Calculated properties

crystal  symmetry  method  electronic density of states near the Fermi level (within about 0.2 eV) [states/eV per atom]
Ga3AlP2Sb2  No. 156  PW91  0.051